Simulation summary

r2SCAN predicts that zirconia (P2<sub>1</sub>/c) (monoclinic baddeleyite phase, a < b < c, β = 99°, sheared on the (110) plane in the [001] direction, other stresses relaxed to zero) has a separation of the zirconium–oxygen neighbours most extended by the load when sheared to 0% strain of 2.162 Å, a separation of the zirconium–oxygen neighbours most extended by the load when sheared to 1.4% strain of 2.179 Å, a separation of the zirconium–oxygen neighbours most extended by the load when sheared to 3.5% strain of 2.205 Å, a separation of the zirconium–oxygen neighbours most extended by the load when sheared to 7% strain of 2.257 Å, a separation of the zirconium–oxygen neighbours most extended by the load when sheared to 8.8% strain of 2.289 Å and a separation of the zirconium–oxygen neighbours most extended by the load when sheared to 10.5% strain of 2.323 Å.